DFT results

formula; system; functional; remark; Hf 4f7/2 binding energy shift relative to the substrate peak [eV]
am-HfO2 with a surface OH concentration of 6.7 per nm²; "surface Hf atom (bonded to 6 O, and to N of the adsorbate; 3.2 Å below the adsorbate-free surface's top heavy atom) beside intact adsorbed SiH3(NMe2), coverage 0.84 per nm²"; HSE06 ΔSCF on r2SCAN+rVV10 geometries; "its lab check passed, but had no case like this; one small patch, and a learned potential made the glass; less sure for a transition metal in a compound"; 0.26